Computed values

| crystal | system | functional | new Cl–Ca bond length in the product [Å] |
|---|---|---|---|
| CaF2(111) slab | ligand transfer F* + SiCl2(CH3)2 → Cl* + SiFCl(CH3)2, which hands Cl to a top Ca atom (originally bonded to 7 F), 1.52 nm² supercell | r²SCAN+rVV10 | 2.81 |